Computed values

compound, space group, case, method, "single-atom (Einstein) wavenumber (stiffest axis, with all other atoms held) [cm-1]", "single-atom (Einstein) wavenumber (middle axis, with all other atoms held) [cm-1]", "single-atom (Einstein) wavenumber (softest axis, with all other atoms held) [cm-1]"
alpha-quartz silica, P3221, "complex of F replacing O and interstitial F (F_O–F_i), charge 0, C1 symmetry, atom: the defect's F with the shorter distance to its nearest Si, with 1 Si as neighbours", DFT (r2SCAN), 748, 283, 248